At the DD-r²SCANH with spin-orbit coupling level, monoclinic ordered MgSiAs1.5P0.5 (C2) shows a calculated Eg of 2.0 eV.
According to r²SCAN, monoclinic Sr2Ca2Dy2NiAl2O11 (C2/m) (remark: 4f levels left out) has a calculated Eg of 2.1 eV.
At the HSE06 level, tetragonal LiTlMg4Zn2O8 (I4/mmm) shows a calculated Eg of 3.2 eV.
At the G0W0 with spin-orbit coupling level, orthorhombic Sr2OI2 (Ibam) shows a calculated Eg of 5.1 eV.
According to PBEsol, tetragonal GeSeS (I-42d) has a calculated Eg of 2.1 eV.
According to HSE06, rhombohedral CaY4ReIr2AlH24 (R3m) has a calculated Eg of 2.9 eV.
According to r²SCAN, trigonal Li2TaIrTe4 (P-3m1) (spin-restricted) has a calculated Eg of 0.0 eV.
At the r²SCAN+U level, monoclinic Lu2Ti2O7 (P2_1) shows a calculated Eg of 3.5 eV.